Calculated properties

Within r2SCAN, a neutral Ca-on-Mg antisite defect in CaMgZn$_2$Al$_2$ (No. 164) (36-atom cell, μ$_i$ = μ$_i$(pure element)) is found to have a formation energy E$_f$ of -0.13 eV.

Within r2SCAN, Bi$_2$Te$_2$Se (No. 11) is found to have a computed E$_g$^dir of 0.770 eV. Experiment gives Bi2Te2Se (R-3m) a band gap of 0.3 eV.

Within r2SCAN, La$_6$RhTe$_2$ (No. 157) is found to have an electronic DOS in a window of about ±0.4 eV centered on the Fermi energy of 0.991 states/eV per atom.

Within r2SCAN+rVV10, a neutral Sr vacancy in Sr$_2$MoAlO$_6$ (No. 225) (40-site supercell) is found to have an electronic DOS in a window of about ±0.4 eV centered on the Fermi energy of 0.259 states/eV per atom, a spin polarization around the Fermi energy of 70.92 %, a cell spin magnetic moment of 2.011 Bohr magnetons and a largest on-site spin moment of 0.457 Bohr magnetons.